Simulation summary

PBEsol run on modified-fluorite RuO2, neutral nitrogen interstitial (N_i), 24-atom cell finished: density of states within about 0.4 eV of the Fermi energy = 0.487 states/eV per atom
PBE run on TiZr2HfN4 (R3m), neutral vacancy on the titanium sublattice (V_Ti), 32-atom cell finished: density of states within about 0.4 eV of the Fermi energy = 0.293 states/eV per atom
LDA run on NbTiGe2 (Amm2) finished: density of states within about 0.4 eV of the Fermi energy = 0.619 states/eV per atom
r2SCAN run on VTaC2 (P-6) finished: density of states within about 0.4 eV of the Fermi energy = 0.408 states/eV per atom
PBE run on AlTa3C2 (P63/mmc), tungsten on the tantalum site (W_Ta) (6-fold site), 16.7% W finished: density of states within about 0.4 eV of the Fermi energy = 0.320 states/eV per atom
PBE+D3(BJ) run on ordered Sn0.5Ge0.5Se2 (P-3m1), aluminum on the germanium site (Al_Ge), 1 in 4 (remark: doubtful) finished: density of states within about 0.4 eV of the Fermi energy = 0.299 states/eV per atom
PW91 run on SnGe6Pb (P3m1), gallium on the germanium site (Ga_Ge) (site 4 of 6), 1 in 24 finished: density of states within about 0.4 eV of the Fermi energy = 0.115 states/eV per atom
LDA run on Ti2ZrHfSi8 (Cm), tantalum on the titanium site (Ta_Ti), 1 in 4 finished: density of states within about 0.4 eV of the Fermi energy = 0.325 states/eV per atom
PBEsol run on C15 ZrZn2 (Fd-3m), neutral Zr vacancy, 24-atom cell finished: density of states within about 0.4 eV of the Fermi energy = 0.774 states/eV per atom
PBEsol run on C15 V2Zr (Fd-3m), tantalum on the zirconium site (Ta_Zr), 1 in 8 finished: density of states within about 0.4 eV of the Fermi energy = 1.708 states/eV per atom
TPSS run on Si2GeSn (P3m1), Mg substituting for Sn, 11.1% Mg finished: density of states within about 0.4 eV of the Fermi energy = 0.123 states/eV per atom
PBE run on WN (P63mc), (10-10)-oriented surface, 5.0 Å film (remark: doubtful) finished: density of states within about 0.4 eV of the Fermi energy = 0.793 states/eV per atom
PBE run on RuTiSrBaO6 (P4mm) finished: density of states within about 0.4 eV of the Fermi energy = 0.348 states/eV per atom, spin polarization P close to the Fermi level = 5.30 %, maximum atom-resolved spin moment = 0.488 Bohr magnetons
LDA run on MnFePtNi (P4mm), Cr substituting for Fe, 1 in 8 finished: density of states within about 0.4 eV of the Fermi energy = 0.994 states/eV per atom, spin polarization P close to the Fermi level = -4.96 %, total magnetic moment per cell = 1.148 Bohr magnetons, maximum atom-resolved spin moment = 2.854 Bohr magnetons
PBEsol run on GaB2As3 (P3m1) finished: density of states within about 0.4 eV of the Fermi energy = 0.115 states/eV per atom
LDA run on ordered Hf0.2Zr0.8N (Immm) finished: density of states within about 0.4 eV of the Fermi energy = 0.311 states/eV per atom